First-principles data

Calculations on an O atom (bonded to 5 Zn; 2.80 Å from the defect) at an O vacancy with one H 2.9 Å away (charge -1; as H on metal; the missing O was bonded to 4 Zn; the metals nearest to the vacant site are Zn at 1.5 Å, Zn at 1.6 Å, Zn at 1.8 Å, Zn at 2.3 Å and Zn at 3.2 Å) in non-crystalline In-Zn oxide of metal composition In:Zn = 1:2 with DFT-r2SCAN (remark: not checked against measurements; a learned potential made the glass; it may ionize in a larger cell; metals trap two of the electrons, and in HSE06 such forms are almost never as stable as charge +1; without the cell's charged background, about 0.2 eV higher per unit of positive charge; with the core hole its sign may differ) yield a ΔE$_B$(O 1s, initial state) with respect to the pristine-film O average of -0.06 eV and a defect-induced initial-state shift in the O 1s binding energy of the same atom of 0.01 eV.
Calculations on an O atom (neighbours Zn at 1.82 Å (which has 3 O), Ga at 1.87 Å (4 O), Zn at 1.97 Å (4 O); 3.85 Å from the defect) at an O vacancy with one H 2.1 Å away (charge +1; as H on metal; the missing O was bonded to 3 Ga; the metals nearest to the vacant site are Ga at 1.9 Å, Ga at 2.2 Å, Ga at 2.4 Å, Zn at 2.6 Å and Zn at 2.7 Å) in non-crystalline Ga-Zn oxide of metal composition Ga:Zn = 1:2 with DFT-r2SCAN (remark: not checked against measurements; a learned potential made the glass; without the cell's charged background, about 0.2 eV higher per unit of positive charge; with the core hole its sign may differ) yield a ΔE$_B$(O 1s, initial state) with respect to the pristine-film O average of 0.31 eV and a defect-induced initial-state shift in the O 1s binding energy of the same atom of 0.59 eV.
With DFT-r2SCAN, we obtain for an O atom (bonded to 2 Ga and 2 Zn; 2.95 Å from the defect) at interstitial H (charge -1; as H on metal; nearest metals Ga at 1.5 Å, Zn at 2.4 Å, Ga at 2.5 Å, Ga at 2.9 Å and Ga at 3.3 Å) in non-crystalline Ga-Zn oxide of metal composition Ga:Zn = 2:1 (remark: not checked against measurements; a learned potential made the glass; usually not the lowest form at this charge; without the cell's charged background, about 0.2 eV higher per unit of positive charge; with the core hole its sign may differ) a ΔE$_B$(O 1s, initial state) with respect to the pristine-film O average of -0.29 eV and a defect-induced initial-state shift in the O 1s binding energy of the same atom of 0.10 eV.
With DFT-r2SCAN, we obtain for an O atom (bonded to 3 In and 1 Ga; 2.75 Å from the defect) at an O vacancy holding two H (charge +2; as one H on metal and a hydroxyl; the missing O was bonded to 2 Ga; nearest metals Ga at 1.8 Å, Ga at 2.0 Å, Ga at 2.7 Å, In at 3.3 Å and In at 3.5 Å) in non-crystalline In-Ga oxide of metal composition In:Ga = 1:2 (remark: not checked against measurements; a learned potential made the glass; without the cell's charged background, about 0.2 eV higher per unit of positive charge; with the core hole its sign may differ) a ΔE$_B$(O 1s, initial state) with respect to the pristine-film O average of 0.65 eV and a defect-induced initial-state shift in the O 1s binding energy of the same atom of 0.07 eV.
With DFT-r2SCAN, we obtain for an O atom (of a hydroxyl; neighbours Ga at 2.06 Å (which has 5 O), In at 2.24 Å (4 O), In at 2.30 Å (5 O); H at 0.977 Å; 0.98 Å from the defect) at interstitial H (charge -1; as a hydroxyl; nearest metals Ga at 2.6 Å, In at 2.7 Å, In at 2.9 Å, In at 2.9 Å and Ga at 2.9 Å) in non-crystalline In-Ga oxide of metal composition In:Ga = 1:1 (remark: not checked against measurements; a learned potential made the glass; metals trap two of the electrons, and in HSE06 such forms are almost never as stable as charge +1; without the cell's charged background, about 0.2 eV higher per unit of positive charge; with the core hole its sign may differ) a ΔE$_B$(O 1s, initial state) with respect to the pristine-film O average of 0.75 eV and a defect-induced initial-state shift in the O 1s binding energy of the same atom of 0.88 eV.
Calculations on an O atom (bonded to 3 Ga and 1 Zn; 3.39 Å from the defect) at an O vacancy (charge 0; the missing O was bonded to 3 Ga; nearest metals Ga at 1.6 Å, Ga at 1.7 Å, Ga at 2.1 Å, Zn at 2.8 Å and Ga at 3.0 Å) in non-crystalline Ga-Zn oxide of metal composition Ga:Zn = 5:1 with DFT-r2SCAN (remark: not checked against measurements; a learned potential made the glass; with the core hole its sign may differ) yield a ΔE$_B$(O 1s, initial state) with respect to the pristine-film O average of -0.13 eV and a defect-induced initial-state shift in the O 1s binding energy of the same atom of 0.03 eV.
Calculations on an O atom (bonded to 3 In; 3.25 Å from the defect) at interstitial H (charge -1; as H on metal; nearest metals Zn at 1.6 Å, Zn at 1.6 Å, In at 2.9 Å, In at 2.9 Å and In at 3.2 Å) in non-crystalline In-Zn oxide of metal composition In:Zn = 1:1 with DFT-r2SCAN (remark: not checked against measurements; a learned potential made the glass; usually not the lowest form at this charge; includes a lasting rearrangement of the glass; without the cell's charged background, about 0.2 eV higher per unit of positive charge; with the core hole its sign may differ) yield a ΔE$_B$(O 1s, initial state) with respect to the pristine-film O average of -0.16 eV and a defect-induced initial-state shift in the O 1s binding energy of the same atom of -0.04 eV.
Calculations on an O atom (bonded to 2 Ga and 1 Zn; 3.25 Å from the defect) at an O vacancy holding one H (charge +1; as H on metal; the missing O was bonded to 1 Ga and 3 Zn; nearest metals Zn at 1.9 Å, Zn at 1.9 Å, Ga at 2.0 Å, Zn at 2.4 Å and Zn at 3.7 Å) in non-crystalline Ga-Zn oxide of metal composition Ga:Zn = 1:1 with DFT-r2SCAN (remark: not checked against measurements; a learned potential made the glass; without the cell's charged background, about 0.2 eV higher per unit of positive charge; with the core hole its sign may differ) yield a ΔE$_B$(O 1s, initial state) with respect to the pristine-film O average of 0.14 eV and a defect-induced initial-state shift in the O 1s binding energy of the same atom of -0.04 eV.
With DFT-r2SCAN, we obtain for an O atom (bonded to 3 In and 1 Ga; 3.09 Å from the defect) at an O vacancy holding one H (charge +1; as H on metal; the missing O was bonded to 4 In; nearest metals In at 2.0 Å, In at 2.2 Å, In at 2.3 Å, In at 2.6 Å and In at 3.6 Å) in non-crystalline In-Ga oxide of metal composition In:Ga = 2:1 (remark: not checked against measurements; a learned potential made the glass; without the cell's charged background, about 0.2 eV higher per unit of positive charge; with the core hole its sign may differ) a ΔE$_B$(O 1s, initial state) with respect to the pristine-film O average of 0.03 eV and a defect-induced initial-state shift in the O 1s binding energy of the same atom of 0.03 eV.
Calculations on an O atom (bonded to 1 In and 2 Ga; 3.86 Å from the defect) at an O vacancy holding two H (charge +2; as one H on metal and a hydroxyl; the missing O was bonded to 1 In and 2 Ga; nearest metals Ga at 1.8 Å, Ga at 1.9 Å, In at 2.3 Å, Ga at 3.1 Å and Ga at 3.3 Å) in amorphous In-Ga oxide (In:Ga = 1:5) with DFT-r2SCAN (remark: not checked against measurements; a learned potential made the glass; without the cell's charged background, about 0.2 eV higher per unit of positive charge; with the core hole its sign may differ) yield a ΔE$_B$(O 1s, initial state) with respect to the pristine-film O average of 0.21 eV and a defect-induced initial-state shift in the O 1s binding energy of the same atom of 0.09 eV.
With DFT-r2SCAN, we obtain for an O atom (bonded to 4 Ga; to 3 Ga without the defect; 2.11 Å from the defect) at an O vacancy holding one H (charge -1; as H on metal; the missing O was bonded to 3 Ga; nearest metals Ga at 1.7 Å, Ga at 1.7 Å, Ga at 2.0 Å, Ga at 3.3 Å and Ga at 3.3 Å) in amorphous form of Ga$_2$O$_3$ (remark: not checked against measurements; a learned potential made the glass; metals trap two of the electrons; without the cell's charged background, about 0.2 eV higher per unit of positive charge; with the core hole its sign may differ) a ΔE$_B$(O 1s, initial state) with respect to the pristine-film O average of -0.11 eV and a defect-induced initial-state shift in the O 1s binding energy of the same atom of 0.09 eV.
With DFT-r2SCAN, we obtain for an O atom (bonded to 3 In; 3.58 Å from the defect) at an O vacancy (charge 0; the missing O was bonded to 4 In; nearest metals In at 1.7 Å, In at 2.4 Å, In at 2.5 Å, In at 2.8 Å and Zn at 3.7 Å) in amorphous In-Zn oxide (In:Zn = 2:1) (remark: not checked against measurements; a learned potential made the glass; includes a lasting rearrangement of the glass; with the core hole its sign may differ) a ΔE$_B$(O 1s, initial state) with respect to the pristine-film O average of 0.20 eV and a defect-induced initial-state shift in the O 1s binding energy of the same atom of 0.46 eV.
With DFT-r2SCAN, we obtain for an O atom (bonded to 2 In and 2 Zn; 2.70 Å from the defect) at interstitial H (charge -1; as H on metal; nearest metals Zn at 1.6 Å, Zn at 1.8 Å, Ga at 2.5 Å, Zn at 3.1 Å and In at 3.2 Å) in amorphous oxide with a metal composition of In:Ga:Zn = 1:3:6 (remark: not checked against measurements; a learned potential made the glass; usually not the lowest form at this charge; without the cell's charged background, about 0.2 eV higher per unit of positive charge; with the core hole its sign may differ) a ΔE$_B$(O 1s, initial state) with respect to the pristine-film O average of -0.58 eV and a defect-induced initial-state shift in the O 1s binding energy of the same atom of -0.05 eV.
Calculations on an O atom (neighbours Zn at 1.99 Å (which has 4 O), In at 2.15 Å (5 O), In at 2.15 Å (5 O), In at 2.17 Å (6 O); 2.56 Å from the defect) at an O vacancy (charge 0; the missing O was bonded to 4 In; nearest metals In at 1.8 Å, In at 2.1 Å, In at 2.4 Å, In at 2.6 Å and In at 3.8 Å) in amorphous oxide with a metal composition of In:Ga:Zn = 3:1:1 with DFT-r2SCAN (remark: not checked against measurements; a learned potential made the glass; with the core hole its sign may differ) yield a ΔE$_B$(O 1s, initial state) with respect to the pristine-film O average of 0.29 eV and a defect-induced initial-state shift in the O 1s binding energy of the same atom of 0.37 eV.
Calculations on an O atom (bonded to 2 In and 2 Zn; 2.86 Å from the defect) at an O vacancy (charge +2; the missing O was bonded to 3 In; nearest metals In at 2.2 Å, In at 2.4 Å, In at 2.7 Å, Zn at 2.9 Å and In at 3.4 Å) in non-crystalline In-Zn oxide of metal composition In:Zn = 5:1 with DFT-r2SCAN (remark: not checked against measurements; a learned potential made the glass; without the cell's charged background, about 0.2 eV higher per unit of positive charge; with the core hole its sign may differ) yield a ΔE$_B$(O 1s, initial state) with respect to the pristine-film O average of 0.48 eV and a defect-induced initial-state shift in the O 1s binding energy of the same atom of 0.66 eV.
Calculations on an O atom (bonded to 1 In, 1 Ga and 1 Zn; 2.73 Å from the defect) at an O vacancy (charge +2; the missing O was bonded to 1 In, 2 Ga and 1 Zn; nearest metals In at 2.3 Å, Ga at 2.3 Å, Ga at 2.4 Å, Zn at 2.9 Å and Ga at 3.0 Å) in amorphous oxide with a metal composition of In:Ga:Zn = 3:2:1 with DFT-r2SCAN (remark: not checked against measurements; a learned potential made the glass; without the cell's charged background, about 0.2 eV higher per unit of positive charge; with the core hole its sign may differ) yield a ΔE$_B$(O 1s, initial state) with respect to the pristine-film O average of -0.04 eV and a defect-induced initial-state shift in the O 1s binding energy of the same atom of 0.33 eV.